First-principles data

CoLa₈BaSi₆O₂₆ in P1, triclinic by r²SCAN+U → modulus of the cobalt nuclear quadrupole coupling e²Qq/h 64.5 MHz, highest pure quadrupole resonance frequency of cobalt 13.4 MHz
CuSr₆Sb₂ in P6̄2m, hexagonal by r²SCAN+rVV10 → modulus of the antimony nuclear quadrupole coupling e²Qq/h 2.09 MHz, highest pure quadrupole resonance frequency of antimony 0.626 MHz
Ga₂Ag₅Mg₂ in C2/c, monoclinic by r2SCAN → modulus of the gallium nuclear quadrupole coupling e²Qq/h 23.2 MHz, highest pure quadrupole resonance frequency of gallium 12.1 MHz
GaCuPt₄ in C2/m, monoclinic by r2SCAN → modulus of the gallium nuclear quadrupole coupling e²Qq/h 14.0 MHz, highest pure quadrupole resonance frequency of gallium 7.51 MHz
CsNiHfS3 in Cmcm by r2SCAN → modulus of the nickel nuclear quadrupole coupling e²Qq/h 48.9 MHz, highest pure quadrupole resonance frequency of nickel 24.6 MHz, zz component of the Hf electric-field-gradient tensor in its principal axis system 5.28 ×10²¹ V/m², EFG asymmetry (Hf) 0.31, modulus of the hafnium nuclear quadrupole coupling e²Qq/h 430 MHz, highest pure quadrupole resonance frequency of hafnium 91.3 MHz
ZrSrAs₂ in R3m, rhombohedral by r²SCAN+rVV10 → modulus of the zirconium nuclear quadrupole coupling e²Qq/h 12.3 MHz, highest pure quadrupole resonance frequency of zirconium 3.70 MHz
TiGeO₃ in R3̄, rhombohedral by r²SCAN+U+rVV10 → modulus of the germanium nuclear quadrupole coupling e²Qq/h 65.1 MHz, highest pure quadrupole resonance frequency of germanium 10.8 MHz, zz component of the O electric-field-gradient tensor in its principal axis system 6.38 ×10²¹ V/m², EFG asymmetry (O) 0.47, modulus of the oxygen nuclear quadrupole coupling e²Qq/h 3.95 MHz, highest pure quadrupole resonance frequency of oxygen 1.14 MHz
C₁₀H₉ClN₄S in P1̄, triclinic by r²SCAN+rVV10 → modulus of the chlorine nuclear quadrupole coupling e²Qq/h 68.8 MHz, highest pure quadrupole resonance frequency of chlorine 34.6 MHz
In₂Au₁₀Ba in Fmmm, orthorhombic by r2SCAN → modulus of the indium nuclear quadrupole coupling e²Qq/h 19.1 MHz, highest pure quadrupole resonance frequency of indium 3.13 MHz
Rb3Sc3HfSe8 in R-3m by r²SCAN+rVV10 → modulus of the scandium nuclear quadrupole coupling e²Qq/h 2.11 MHz, highest pure quadrupole resonance frequency of scandium 0.447 MHz, zz component of the Hf electric-field-gradient tensor in its principal axis system 0.52 ×10²¹ V/m², EFG asymmetry (Hf) 0.00, modulus of the hafnium nuclear quadrupole coupling e²Qq/h 42.3 MHz, highest pure quadrupole resonance frequency of hafnium 9.06 MHz
PtNiSc₂ in P4/mmm, tetragonal by r2SCAN → modulus of the nickel nuclear quadrupole coupling e²Qq/h 1.24 MHz, highest pure quadrupole resonance frequency of nickel 0.618 MHz
HfCu₂K₂Se₄ in C2/m, monoclinic by r2SCAN → modulus of the copper nuclear quadrupole coupling e²Qq/h 7.45 MHz, highest pure quadrupole resonance frequency of copper 4.08 MHz, zz component of the Hf electric-field-gradient tensor in its principal axis system -9.51 ×10²¹ V/m², EFG asymmetry (Hf) 0.39, modulus of the hafnium nuclear quadrupole coupling e²Qq/h 775 MHz, highest pure quadrupole resonance frequency of hafnium 163 MHz